Computed values

Compound	Case	Theory	Remark	Result
a-SiO2 with a surface OH coverage of 4.1 per nm²	reaction O-[C10H23Si]* + MoO2Cl2 → O-MoOCl2(O[C10H23Si])* at a full inhibitor layer of (dimethylamino)dimethyl(octyl)silane (bound by SiMe2(nOct)(NMe2) + H* → SiC10H23* + C2H7N; 2.8 per nm²), less one molecule per cell,, 1.45 nm² supercell	HSE06-D3(BJ)//r2SCAN+rVV10	not checked against measurements; one patch of a glass that a learned potential made; the reference layer relaxed to a lower form; the slab has a lower form	apparent barrier (transition state vs. separated reactants) 1.12 eV; activation energy E_a referenced to the adsorbed state 1.89 eV; reaction energy before product desorption, relative to the separated reactants -0.35 eV
Si(100)-(2×1), with one H on each dimer atom, carrying the product of RuO4 → RuO3* + O* (with further changes of bonds, opening one of the surface's Si-Si bonds, with one of its O inserted into a bond of the surface)	reaction RuO(μ-O)2* + H2 → RuH(OH)(μ-O)2*, 10 Pa gas pressure, 1.18 nm² cell	transition-state theory on r2SCAN+rVV10	not checked against measurements; its electronic state is in doubt; other bonds change too; the precursor's own reaction is doubtful; the reference surface relaxed to a lower form; the surface rearranged as it relaxed	log10 of the rate constant of the reverse reaction in s⁻¹ at 250 °C 1.1
clean Cu(111)	reaction [C4H9S]* + SiH2(NEt2)2 → NEt2* + [C4H9S]SiH2(NEt2) (SiH2(NEt2)2 = bis(diethylamino)silane) at a full inhibitor layer of butanethiol (bound by BuSH → C4H9S* + ½ H2; 6.1 per nm²), less one molecule per cell,, 10 Pa gas pressure, 1.48 nm² cell	transition-state theory on rev-vdW-DF2//r2SCAN+rVV10	not checked against measurements; from a constrained structure, not a true saddle; with estimated vibrations	log10 of the forward rate constant from the adsorbed state (s⁻¹) at 250 °C -25.3
clean c-TaN(100), distorted	reaction Ru(C6H6)(chd) → C12H13Ru* + H* (by C-H scission, on the surface's metal atoms; Ru(C6H6)(chd) = (benzene)(1,3-cyclohexadiene)ruthenium), 1.54 nm² supercell	r2SCAN+rVV10	a structure isn't fully relaxed; the ideal slab's distortion is peculiar to this cell	d_TS(C–H) of the bond cleaved in the reaction 1.50 Å; lower bound on the imaginary frequency of the transition state 698 cm^-1; zero-point correction to the activation energy measured from the separated reactants -0.25 eV
amorphous Al2O3 with 7.2 OH per nm²	reaction butanal → butanal* (bound by its C and its O, with one of the surface's OH pulled off it and onto the C in the product's settled form), 1.11 nm² cell	ωB97M-V//r2SCAN+rVV10	r2SCAN+rVV10 missed its lab check on barriers; one patch of a glass that a learned potential made; the slab has a lower form	apparent barrier (transition state vs. separated reactants) 0.38 eV
Ge(100)-(2×1) with two H per dimer, one on each dimer atom	reaction MoOCl4 → MoOCl3* + Cl*, 10 Pa gas pressure, 1.28 nm² cell	transition-state theory on optB88-vdW//r2SCAN+rVV10	r2SCAN+rVV10 missed its lab check on sticking probabilities; an electron probably moves on adsorption; the saddle may be that of another motion; with estimated vibrations	log10 of the forward rate constant from the adsorbed state (s⁻¹) at 250 °C 3.7
clean TiN(100)	reaction [C4H7O2]* + Ru(EtCp)2 → EtCp* + [C4H7O2]Ru(EtCp)* (Ru(EtCp)2 = bis(ethylcyclopentadienyl)ruthenium) at a full inhibitor layer of butanoic acid (bound by nPrCOOH → C4H7O2* + ½ H2; 5.6 per nm²), less one molecule per cell,, 1.78 nm² supercell	rev-vdW-DF2//r2SCAN+rVV10	not checked against measurements; a lower path may exist; from a constrained structure, not a true saddle	apparent barrier (transition state vs. separated reactants) 5.36 eV; activation energy E_a referenced to the adsorbed state 5.99 eV
Si0.5Ge0.5(100), with OH on each dimer's Si and H on its Ge, on alternate sides of the row	reaction O-[C3H9Si]* + HfCl4 → O-HfCl3* + [C3H9Si]Cl at a full inhibitor layer of (dimethylamino)trimethylsilane (bound by SiMe3(NMe2) + H* → SiC3H9* + C2H7N; 3.3 per nm²), 1.22 nm² cell, gas at 10 Pa	transition-state theory on r2SCAN+rVV10	not checked against measurements; a higher saddle may lie on the way; one random arrangement of the alloy; with estimated vibrations	log₁₀ of the net reaction rate per surface site (s⁻¹) at 150 °C, side reactions ignored -28.0; log₁₀ of the net reaction rate per surface site (s⁻¹) at 250 °C, side reactions ignored -22.7; log₁₀ of the net reaction rate per surface site (s⁻¹) at 350 °C, side reactions ignored -19.1
amorphous MoO3 with 4.1 OH per nm² (a model of molybdenum's native oxide)	reaction Ru(tmm)(CO)3 → Ru(tmm)(CO)2* + CO (Ru(tmm)(CO)3 = tricarbonyl(trimethylenemethane)ruthenium) at a full inhibitor layer of bis(dimethylamino)dimethylsilane (bound by SiMe2(NMe2)2 + H* → SiC4H12N* + C2H7N; 2.0 per nm²), less one molecule per cell,, 1.46 nm² cell	optB88-vdW//r2SCAN+rVV10	not checked against measurements; an unconfirmed saddle; one patch of a glass that a learned potential made	apparent barrier (transition state vs. separated reactants) 0.71 eV; activation energy E_a referenced to the adsorbed state 1.86 eV; transition-state energy difference between the inhibited and uninhibited surfaces (inhibited − uninhibited, each at its best site) 0.22 eV
a-HfO2 with a surface OH coverage of 6.7 per nm²	reaction O-[C4H12NSi]* + Hf(OiPr)4 → O-Hf(OiPr)3* + [C4H12NSi]OiPr (Hf(OiPr)4 = tetraisopropoxohafnium) at a full inhibitor layer of bis(dimethylamino)dimethylsilane (bound by SiMe2(NMe2)2 + H* → SiC4H12N* + C2H7N; 1.7 per nm²), less one molecule per cell,, 10 Pa gas pressure, 1.19 nm² cell	transition-state theory on optB88-vdW//r2SCAN+rVV10	not checked against measurements; crowded by its periodic images; one patch of a glass that a learned potential made; with estimated vibrations	log₁₀ of the net reaction rate per surface site (s⁻¹) at 150 °C, side reactions ignored -6.3; log₁₀ of the net reaction rate per surface site (s⁻¹) at 250 °C, side reactions ignored -2.7; log₁₀ of the net reaction rate per surface site (s⁻¹) at 350 °C, side reactions ignored -2.9
bare Ru(0001)	reaction [C3H4F3S]* + Ru(EtCp)2 → EtCp* + [C3H4F3S]Ru(EtCp) (Ru(EtCp)2 = bis(ethylcyclopentadienyl)ruthenium) at a full inhibitor layer of CF3C2H4SH (bound by CF3C2H4SH → C3H4SF3* + ½ H2; 5.7 per nm²), less one molecule per cell,, 1.57 nm² cell, gas at 10 Pa	transition-state theory on r2SCAN+rVV10	not checked against measurements; an inhibitor lifts off the surface, over an unknown barrier; from a constrained structure, not a true saddle; includes a rearrangement of the surface; the reference layer relaxed to a lower form; the top may be a constrained point on the way into the layer; with estimated vibrations	lg(A/s⁻¹) for the forward reaction of the adsorbed reactant, T = 250 °C 12.8; log10 of the forward rate constant from the adsorbed state (s⁻¹) at 250 °C -25.2
clean W(110)	reaction HfCl4 → HfCl3* + Cl* at a full inhibitor layer of (dimethylamino)dimethyl(3,3,3-trifluoropropyl)silane (bound by SiMe2(C2H4CF3)(NMe2) → SiC6H13NF3* + CH3*; 1.3 per nm²), 1.48 nm² supercell	rev-vdW-DF2//r2SCAN+rVV10	not checked against measurements; the inhibitors move aside, over an unknown barrier	apparent barrier (transition state vs. separated reactants) -1.46 eV; activation energy E_a referenced to the adsorbed state 0.11 eV; transition-state energy difference between the inhibited and uninhibited surfaces (inhibited − uninhibited, each at its best site) 1.16 eV; reaction energy before product desorption, relative to the separated reactants -1.59 eV
Cu2O(100) with 5.6 bridging OH per nm² (a model of copper's native oxide), carrying the product of O-H* + Ru(acac)2(CO)2 → O-Ru(acac)(CO)2* + Hacac	reaction Ru(acac)(CO)2* + H2 → RuH(CO)2* + Hacac, 1.43 nm² supercell	optB88-vdW//r2SCAN+rVV10	not checked against measurements; a lower path may exist; the precursor's own reaction is doubtful; the reference surface relaxed to a lower form; the surface rearranged as it relaxed	activation energy E_a referenced to the adsorbed state 1.39 eV; apparent barrier (transition state vs. separated reactants) 0.86 eV
amorphous Si3N4 with 4.3 NH2 and 4.3 NH per 100 Å² of surface	reaction C8H18O3P* + H* → C8H18 + HO3P* at a full inhibitor layer of octylphosphonic acid (bound by OctPO3H2 + NH2* → PC8H18O3* + NH3; 4.3 per nm²), 1.16 nm² supercell	transition-state theory on HSE06-D3(BJ)//r2SCAN+rVV10	r2SCAN+rVV10 missed its lab check on layers' densities and losses; its edge-sharing tetrahedra may be unusually reactive; one patch of a glass that a learned potential made; other bonds change too; the slab has a lower form	log10 of the rate constant of the reverse reaction in s⁻¹ at 250 °C 10.7
clean Ta(110)	inhibitor layer of aniline (bound by aniline → C6H6N* + ½ H2), inhibitor coverage 0.8 nm⁻² (molecules), 1.23 nm² cell	r2SCAN+rVV10	-	projected vdW area of the molecules per unit surface area, overlaps counted once 0.31; diameter of the largest gap in the layer 6.6 Å; average elevation of the molecules' outermost atoms above the surface 3.1 Å
wurtzite-structure (B4) CoO(0001) with 5.7 bridging OH per nm², standing in for the native oxide of cobalt	HfCl4 adsorbed on a full inhibitor layer of (dimethylamino)trimethylsilane (bound by SiMe3(NMe2) + H* → SiC3H9* + C2H7N; 2.8 per nm²), less one molecule per cell,, 1.40 nm² supercell	transition-state theory on optB88-vdW//r2SCAN+rVV10	not checked against measurements; this method nearly closes the oxide's gap; with estimated vibrations	Arrhenius E_a for molecular desorption at 250 °C 3.19 eV; 150 °C rate constant for desorption as the intact molecule, as log10(k/s⁻¹) -20.1; 250 °C rate constant for desorption as the intact molecule, as log10(k/s⁻¹) -12.8; 350 °C rate constant for desorption as the intact molecule, as log10(k/s⁻¹) -7.9
amorphous WO3 with 4.1 OH per nm² (a model of tungsten's native oxide)	reaction O-H* + MoO2Cl2 → O-MoO2Cl* + HCl at a full inhibitor layer of trimethoxy(propyl)silane (bound by Si(nPr)(OMe)3 + H* → SiC5H13O2* + CH4O; 2.0 per nm²), less one molecule per cell,, 1.46 nm² cell, gas at 10 Pa	transition-state theory on HSE06-D3(BJ)//r2SCAN+rVV10	not checked against measurements; one patch of a glass that a learned potential made; the separated products may be too high; with estimated vibrations	Arrhenius desorption energy E_des of the gaseous product, T = 400 °C 0.36 eV; log10(k_des/s⁻¹) of the gaseous product at 400 °C 13.1
clean Mo(110)	Si(NCO)4 adsorbed on a full inhibitor layer of aniline (bound by aniline → C6H6N* + ½ H2; 2.6 per nm²), 1.54 nm² supercell	r2SCAN+rVV10	not checked against measurements	molecular adsorption energy, E(surface + molecule) − E(surface) − E(molecule) -0.79 eV
disordered RuO2 layer on Ru(0001), with 3.8 OH per nm² (a model of ruthenium's native oxide)	reaction MoCl5 → MoCl4* + Cl* at a full inhibitor layer of 3-hexyne (bound by hexyne → C6H10*; 0.6 per nm²), 10 Pa gas pressure, 1.57 nm² cell	transition-state theory on optB88-vdW//r2SCAN+rVV10	not checked against measurements; from a constrained structure, not a true saddle; its electronic state is in doubt; one patch of a glass that a learned potential made; the product can fall back, so it assumes a further step that takes 1 s; with estimated vibrations	log₁₀ of the net reaction rate per surface site (s⁻¹) at 250 °C, side reactions ignored -0.1; log₁₀ of the net reaction rate per surface site (s⁻¹) at 400 °C, side reactions ignored -0.8; log₁₀ of the net reaction rate per surface site (s⁻¹) at 550 °C, side reactions ignored -3.2